Computed values

r2SCAN+rVV10 predicts that Gd2GeI2 (P-3m1) has a total magnetic moment per atom of 0.0 μB per atom.

r2SCAN gives PtBe (#221) a total magnetic moment per atom of 0.0 μB per atom.

PBE gives the (100) surface plane of Sc₃Zr (#139) a workfunction of 3.0 eV.

r2SCAN+rVV10 predicts that CaThSi3 (Cmmm) has an atomic volume of 23 Å³/atom.

r2SCAN gives LiBrO₃ (#198) a density of 3.54 g/cm3, an energy above the convex hull of competing phases of 107 meV per atom and a cohesive energy per atom of 2.89 eV/atom. In the lab, LiBrO3 (phase not stated) shows a density of 3.62 g/cm³ (298 K, pycnometry).

r2SCAN predicts that M'-yttrium tantalate (#13) has a high-frequency dielectric constant ε∞ (r2SCAN) of 4.30.

r2SCAN gives CuCoO₂ delafossite a total magnetic moment per atom of 0.0 μB per atom.

r2SCAN+rVV10 gives CsHf₃SnSb₄ (#191) a heat of formation of -0.4 eV/atom.

PET-MAD corrected by r2SCAN+U, by classical dynamics gives yttrium cobaltite (YCoO₃) (#11) (element: O, temperature: 1200, vacancies: 2) (remark: perhaps an upper limit) a log10 O self-diffusivity (or upper limit) in MD simulations with a DFT-corrected force field at T = 1200 K and 2% O-site vacancy concentration of -7.08 cm²/s.

r2SCAN predicts that KAc₄As₂Te₃ (#166) has a density of 6.60 g/cm3, an energy above the convex hull of competing phases of 19 meV per atom, a cohesive energy per atom of 4.54 eV/atom and a DOS at the Fermi level of 0.28 per eV per atom.

r2SCAN gives H in an interstitial position (Hᵢ) in YbNiAl (#189) a H binding energy (one added atom) of 0.54 eV, a ΔV_rel(H_i) of 2.5 Å3 and a change in total magnetic moment of the cell on adding one H atom of 0.00 Bohr magnetons.

r2SCAN+rVV10 gives the (10-12) surface of CdI (P-3m1) (remark: perhaps lowered by a distortion) a surface energy γ of 0.2 J/m^2.

r2SCAN gives Ir₆BeSn₅B (#189) a density of 13.64 g/cm3, an energy above the convex hull of competing phases of -15 meV per atom, a cohesive energy per atom of 5.66 eV/atom and a DOS at the Fermi level of 0.23 per eV per atom.

evGW0 predicts that LiInGeO₄ (#91) has a calculated band-gap energy of 5.1 eV.

r2SCAN gives Ba3Ir2Ga2 (C2/m) an atomic volume of 29 Å³/atom.

PBEsol gives 3C-AlN (thickness 2.6 µm, doping 1e16 cm⁻³) an energy relative to the phase-separated binaries of 22.7 meV per atom.

r2SCAN gives ScInO₃ (#73) a heat of formation of -2.8 eV/atom.

HSE06 with charged-cell correction predicts that niobium-doped WSe₂ with a dopant concentration of 10^20.64 cm⁻³, grown at 1100 °C and anion share 0.7 has an acceptor ionisation energy of 0.139 eV.

r2SCAN+rVV10 gives Ac₂RuAl (#59) a density of 8.36 g/cm3, an energy above the convex hull of competing phases of 96 meV per atom, a cohesive energy per atom of 4.80 eV/atom and a DOS at the Fermi level of 0.77 per eV per atom.

r2SCAN+rVV10 predicts that PbZrSi₂O₈ (#12) has a heat of formation of -2.7 eV/atom.

r2SCAN predicts that the (101) surface plane of BaCu (#62) has a surface energy γ of 0.4 J/m^2.

r2SCAN gives LuNiGa4H (Cmcm) (no spin) an atomic volume of 15 Å³/atom.

r2SCAN predicts that Sc₂ZrNbN₄ (#123) has a total magnetic moment per atom of 0.0 μB per atom.

r2SCAN predicts that Mn₇Al₁₀Pb₂ (#129) has an atomic volume of 16 Å³/atom.